trigonal Ga₅Al₃TeSe₇ in P3m1 (at 3 GPa) was studied in rev-vdW-DF2, where its volume equals 23.7 Å3/atom.